Calculated properties

According to r²SCAN+rVV10, the reaction OH(surface) + 1/2 F2(g) → F(surface) + 1/2 O2(g) + 1/2 H2(g) on hydroxyl-terminated monoclinic-phase ZrO2(001) carrying 7.5 bridging OH groups per nm², after 1.9 OH groups per nm² were each replaced by one F (1.07 nm² cell) (remark: not checked against measurements) has a ΔE_r averaged over coverage from 0 to this value of -0.82 eV. According to HSE06//r²SCAN+rVV10, the reaction 1/2 I2(g) → I(surface) on initially bare Si(100), with buckled dimers (p(2×2)), after adsorbing 6.8 I per nm² (1.18 nm² cell) (remark: r2SCAN+rVV10 missed its lab check on metals) has a ΔE_r averaged over coverage from 0 to this value of -1.67 eV and a mean energy of reaction for raising the coverage from 5.1 per nm² to this value of -1.39 eV. At the r²SCAN+rVV10 level, the reaction HF(g) → HF(surface, split or whole) on initially bare 4H-SiC(11-20) after adsorption of 3.7 HF per nm² (1.07 nm² cell) (remark: this method missed its lab check on metals) shows a ΔE_r averaged over coverage from 0 to this value of -4.11 eV and a mean energy of reaction for raising the coverage from 0.9 per nm² to this value of -4.16 eV. At the rev-vdW-DF2//r²SCAN+rVV10 level, the reaction HBr(g) → Br(surface) + 1/2 H2(g) on bare Nb(110) following bromine adsorption, 13.0 × 10¹⁴ cm⁻² Br added (0.92 nm² cell) (remark: r2SCAN+rVV10 missed its lab check; a rebuilt layer, which a real surface needn't reach) shows a ΔE_r averaged over coverage from 0 to this value of -1.72 eV. According to RPBE//r²SCAN+rVV10, the reaction 1/2 Cl2(g) → Cl(surface) on Ge(111), with one Cl on each top Ge atom, after adsorbing 3.2 Cl per nm² (1.25 nm² cell) (remark: r2SCAN+rVV10 missed its lab check on metals; a rebuilt layer, which a real surface needn't reach) has a ΔE_r averaged over coverage from 0 to this value of -0.57 eV and a mean energy of reaction for raising the coverage from 1.6 per nm² to this value of -0.98 eV. According to HSE06//r²SCAN+rVV10, the reaction O(surface) + F2(g) → 2 F(surface) + 1/2 O2(g) on rearranged form of fluorinated α-Al2O3(1-102), with terminal F and bridging F, after replacing 4.9 O per nm² by 2 F each (1.22 nm² cell) (remark: not checked against measurements; a rebuilt layer, which a real surface needn't reach) has a ΔE_r averaged over coverage from 0 to this value of -4.63 eV. According to RPBE//r²SCAN+rVV10, the reaction N(surface) + O2(g) → 2 O(surface) + 1/2 N2(g) on initially bare cubic TaN(100), after replacing 7.8 N per nm² by 2 O each (0.77 nm² cell) (remark: not checked against measurements; a rebuilt layer, which a real surface needn't reach; r2SCAN+rVV10's magnetism here may be an artefact; the slab may be too thin; the starting surface has a lower form) has a ΔE_r averaged over coverage from 0 to this value of -6.43 eV. At the HSE06//r²SCAN+rVV10 level, the reaction HBr(g) → HBr(surface, split or whole) on HBr-covered hexagonal La2O3(0001) (3.3 HBr per nm², starting from the bare surface) (1.20 nm² cell) (remark: not checked against measurements; a rebuilt layer, which a real surface needn't reach) shows a ΔE_r averaged over coverage from 0 to this value of -2.30 eV and a mean energy of reaction for raising the coverage from 1.7 per nm² to this value of -2.56 eV. According to r²SCAN+rVV10, the reaction NH2(surface) + 1/2 F2(g) → F(surface) + 1/2 N2(g) + H2(g) on GaN(10-10), with one NH2 on each top Ga and one H on each top N, after replacing 2.0 NH2 per nm² by F (0.99 nm² cell) (remark: not checked against measurements) has a ΔE_r averaged over coverage from 0 to this value of -2.79 eV. At the HSE06//r²SCAN+rVV10 level, the reaction HCl(g) → HCl(surface, split or whole) on HCl-treated TiO2 anatase (001) (bare before treatment, 7.0 HCl/nm² adsorbed) (1.28 nm² cell) (remark: not checked against measurements; a rebuilt layer, which a real surface needn't reach; the starting surface has a lower form) shows a ΔE_r averaged over coverage from 0 to this value of -1.04 eV and a mean energy of reaction for raising the coverage from 5.5 per nm² to this value of -0.20 eV. According to r²SCAN+rVV10, the reaction H2S(g) → S(surface) + H2(g) on bare Rh(111) following sulfur adsorption, 16.1 × 10¹⁴ cm⁻² S added (0.75 nm² cell) (remark: this method missed its lab check; a rebuilt layer, which a real surface needn't reach; r2SCAN+rVV10's magnetism here may be an artefact) has a ΔE_r averaged over coverage from 0 to this value of -1.29 eV. According to r²SCAN+rVV10, the reaction N(g) → N(surface) on bare W(110) following nitrogen adsorption, 10.6 × 10¹⁴ cm⁻² N added (0.85 nm² cell) (remark: this method missed its lab check; a rebuilt layer, which a real surface needn't reach) has a ΔE_r averaged over coverage from 0 to this value of -6.52 eV. At the rev-vdW-DF2//r²SCAN+rVV10 level, the reaction H(g) → H(surface) on bare Mo(100) following hydrogen adsorption, 10.1 × 10¹⁴ cm⁻² H added (0.79 nm² cell) (remark: r2SCAN+rVV10 missed its lab check; r2SCAN+rVV10's magnetism here may be an artefact) shows a ΔE_r averaged over coverage from 0 to this value of -3.06 eV. According to HSE06//r²SCAN+rVV10, the reaction 1/2 Cl2(g) → Cl(surface) on clean In0.5Ga0.5As(110) surface after uptake of 1.4 Cl atoms/nm² (1.46 nm² cell) (remark: r2SCAN+rVV10 missed its lab check on metals; a rebuilt layer, which a real surface needn't reach; the alloy is an ordered stand-in) has a ΔE_r averaged over coverage from 0 to this value of -1.54 eV. According to RPBE//r²SCAN+rVV10, the reaction HCl(g) → HCl(surface, split or whole) on HCl/SiO2(0001) (α-quartz, 2.8 molecules nm⁻² adsorbed on the clean siloxane-bridged surface) (1.44 nm² cell) (remark: not checked against measurements; a rebuilt layer, which a real surface needn't reach) has a mean energy of reaction for raising the coverage from 1.4 per nm² to this value of -0.46 eV. At the rev-vdW-DF2//r²SCAN+rVV10 level, the reaction 1/2 F2(g) → F(surface) on initially bare Ir(100), after adsorbing 3.4 F per nm² (1.18 nm² cell) (remark: r2SCAN+rVV10 missed its lab check) shows a ΔE_r averaged over coverage from 0 to this value of -2.76 eV and a mean energy of reaction for raising the coverage from 0.9 per nm² to this value of -2.78 eV. According to RPBE//r²SCAN+rVV10, the reaction Cl(g) → Cl(surface) on clean ZrN(100) surface after uptake of 14.3 Cl atoms/nm² (0.84 nm² cell) (remark: not checked against measurements; a rebuilt layer, which a real surface needn't reach; its electronic state is in doubt; the slab may be too thin; this coverage is unstable against its neighbours, or a lower structure was missed) has a ΔE_r averaged over coverage from 0 to this value of -3.18 eV. According to RPBE//r²SCAN+rVV10, the reaction 1/2 Cl2(g) → Cl(surface) on clean InP(110) surface after uptake of 10.9 Cl atoms/nm² (1.47 nm² cell) (remark: r2SCAN+rVV10 missed its lab check on metals; a rebuilt layer, which a real surface needn't reach) has a ΔE_r averaged over coverage from 0 to this value of -1.30 eV and a mean energy of reaction for raising the coverage from 8.2 per nm² to this value of -1.17 eV. According to HSE06//r²SCAN+rVV10, the reaction O(surface) + 2 HBr(g) → 2 Br(surface) + H2O(g) on initially bare rutile SnO2(110), after replacing 7.0 O per nm² by 2 Br each (1.29 nm² cell) (remark: not checked against measurements; a rebuilt layer, which a real surface needn't reach; sensitive to the slab's thickness) has a ΔE_r averaged over coverage from 0 to this value of -0.72 eV and a mean energy of reaction for raising the coverage from 4.7 per nm² to this value of 0.14 eV. At the r²SCAN+rVV10 level, the reaction O(surface) + 1/2 S2(g) → S(surface) + 1/2 O2(g) on initially bare monoclinic WO3(001), after replacing 2.8 O per nm² by S (1.08 nm² cell) (remark: not checked against measurements) shows a ΔE_r averaged over coverage from 0 to this value of 1.78 eV. At the RPBE//r²SCAN+rVV10 level, the reaction H2O(g) → O(surface) + H2(g) on bare Ag(100) following oxygen adsorption, 3.0 × 10¹⁴ cm⁻² O added (1.33 nm² cell) (remark: r2SCAN+rVV10 missed its lab check) shows a ΔE_r averaged over coverage from 0 to this value of 2.01 eV. According to r²SCAN+rVV10, the reaction Cl(g) → Cl(surface) on initially clean diamond(100)-(2×1) with symmetric dimers after adsorption of 19.8 Cl atoms per nm² (1.01 nm² cell) (remark: this method missed its lab check on metals; a rebuilt layer, which a real surface needn't reach; r2SCAN+rVV10's magnetism here may be an artefact) has a ΔE_r averaged over coverage from 0 to this value of -2.10 eV. According to RPBE//r²SCAN+rVV10, the reaction HCl(g) → Cl(surface) + 1/2 H2(g) on bare Pd(111) following chlorine adsorption, 15.3 × 10¹⁴ cm⁻² Cl added (0.79 nm² cell) (remark: r2SCAN+rVV10 missed its lab check; a rebuilt layer, which a real surface needn't reach; its electronic state is in doubt; r2SCAN+rVV10's magnetism here may be an artefact) has a ΔE_r averaged over coverage from 0 to this value of 0.25 eV. At the RPBE//r²SCAN+rVV10 level, the reaction O(g) → O(surface) on bare Au(111) following oxygen adsorption, 1.1 × 10¹⁴ cm⁻² O added (0.87 nm² cell) (remark: r2SCAN+rVV10 missed its lab check) shows a ΔE_r averaged over coverage from 0 to this value of -2.50 eV. According to HSE06//r²SCAN+rVV10, the reaction HCl(g) → HCl(surface, split or whole) on previously adsorbate-free (110) face of rutile-structure GeO2 loaded with 8.4 HCl per square nanometer (1.07 nm² cell) (remark: not checked against measurements; sensitive to the slab's thickness) has a ΔE_r averaged over coverage from 0 to this value of -0.65 eV and a mean energy of reaction for raising the coverage from 5.6 per nm² to this value of -0.13 eV. At the rev-vdW-DF2//r²SCAN+rVV10 level, the reaction O(surface) + 2 HF(g) → 2 F(surface) + H2O(g) on tetragonal SrTiO3(001) with SrO termination, initially bare, after exchange of 9.9 O/nm², each for 2 F (1.21 nm² cell) (remark: not checked against measurements; a rebuilt layer, which a real surface needn't reach) shows a ΔE_r averaged over coverage from 0 to this value of -2.17 eV and a mean energy of reaction for raising the coverage from 7.4 per nm² to this value of -1.80 eV. At the rev-vdW-DF2//r²SCAN+rVV10 level, the reaction HBr(g) → Br(surface) + 1/2 H2(g) on CoSi2(111) with an Si-Co-Si surface trilayer, originally bare, with an adsorbed Br density of 8.2 atoms nm⁻² (1.10 nm² cell) (remark: not checked against measurements) shows a ΔE_r averaged over coverage from 0 to this value of -1.24 eV. At the r²SCAN+rVV10 level, the reaction HF(g) → F(surface) + 1/2 H2(g) on rearranged form of bare C54-TiSi2(001), after adsorbing 5.1 F per nm² (1.57 nm² cell) (remark: not checked against measurements; a rebuilt layer, which a real surface needn't reach) shows a ΔE_r averaged over coverage from 0 to this value of -1.78 eV. According to RPBE//r²SCAN+rVV10, the reaction O(surface) + Cl2(g) → 2 Cl(surface) + 1/2 O2(g) on initially bare α-MoO3(010), after replacing 5.4 O per nm² by 2 Cl each (1.29 nm² cell) (remark: not checked against measurements; a rebuilt layer, which a real surface needn't reach; the slab may be too thin) has a ΔE_r averaged over coverage from 0 to this value of 0.53 eV. According to RPA@PBEsol//r²SCAN+rVV10, the reaction HCl(g) → HCl(surface, split or whole) on initially bare Cu2O(111), after adsorbing 2.4 HCl per nm² (1.24 nm² cell) (remark: not checked against measurements; a rebuilt layer, which a real surface needn't reach) has a ΔE_r averaged over coverage from 0 to this value of -2.04 eV. At the RPBE//r²SCAN+rVV10 level, the reaction HI(g) → I(surface) + 1/2 H2(g) on initially bare Ru(0001), after adsorbing 4.0 I per nm² (0.76 nm² cell) (remark: r2SCAN+rVV10 missed its lab check) shows a ΔE_r averaged over coverage from 0 to this value of -1.82 eV. At the rev-vdW-DF2//r²SCAN+rVV10 level, the reaction N(surface) + 3/2 Br2(g) → 3 Br(surface) + 1/2 N2(g) on reconstructed clean β-Si3N4(0001) surface after replacement of 2.0 N atoms per nm² with 3 Br each (1.50 nm² cell) (remark: not checked against measurements; a rebuilt layer, which a real surface needn't reach; its edge-sharing tetrahedra may be unusually reactive) shows a ΔE_r averaged over coverage from 0 to this value of -7.33 eV.